Computed values

compound	space group	theory	D(E) averaged from about 0.4 eV below to about 0.4 eV above E$_F$ [states/eV per atom]
CrRu2	Pnma	r2SCAN	0.827